a-Si3N4 surface bearing 4.3 NH2 groups and 4.3 NH groups per nm², bis(ethylcyclopentadienyl)ruthenium adsorbed on a full inhibitor layer of acetylacetone (enol) (bound by Hacac + NH2* → C5H7O2* + NH3; 3.4 per nm²), A = 1.16 nm² per cell; transition-state theory on optB88-vdW//r2SCAN+rVV10 (remark: not checked against measurements; one patch of a glass that a learned potential made; the slab has a lower form; with estimated vibrations); Arrhenius activation energy for molecular desorption (250 °C): 0.84 eV; log10 of the rate constant for non-dissociative desorption in s⁻¹ at 150 °C: 8.2; log10 of the rate constant for non-dissociative desorption in s⁻¹ at 250 °C: 10.1; log10 of the rate constant for non-dissociative desorption in s⁻¹ at 350 °C: 11.4
OH-terminated amorphous SiO2 (4.1 OH nm⁻²), MoO2Cl2 adsorbed on a full inhibitor layer of trimethoxy(phenyl)silane (bound by SiPh(OMe)3 + H* → SiC8H11O2* + CH4O; 2.1 per nm²), A = 1.45 nm² per cell; transition-state theory on r2SCAN+rVV10 (remark: not checked against measurements; one patch of a glass that a learned potential made; the slab has a lower form; with estimated vibrations); Arrhenius activation energy for molecular desorption (400 °C): 0.71 eV; log10 of the pre-exponential factor for molecular desorption in s⁻¹ at 400 °C: 17.9; log10 of the rate constant for non-dissociative desorption in s⁻¹ at 250 °C: 11.0; log10 of the rate constant for non-dissociative desorption in s⁻¹ at 400 °C: 12.6